First-principles data

## 3C-carborundum (F-43m), Mg interstitial defect, 1×10²⁰ cm⁻³ of defects in the +2 charge state, neglecting phonon-carrier scattering
PBEsol (partly with r2SCAN force constants) + T-matrix and Boltzmann transport results
remark: the same calculation in r2SCAN missed its lab check on dopants that give free carriers; the defect's scattering is probably a little low
mean inverse phonon lifetime at 2 THz from defect-induced force-constant changes alone: 0.11 ns⁻¹
mean inverse phonon lifetime at 3 THz from defect-induced force-constant changes alone: 0.66 ns⁻¹
mean inverse phonon lifetime at 4 THz from defect-induced force-constant changes alone: 2.4 ns⁻¹
mean inverse phonon lifetime at 6 THz from defect-induced force-constant changes alone: 16 ns⁻¹
mean inverse phonon lifetime at 8 THz from defect-induced force-constant changes alone: 92 ns⁻¹
mean inverse phonon lifetime at 12 THz from defect-induced force-constant changes alone: 210 ns⁻¹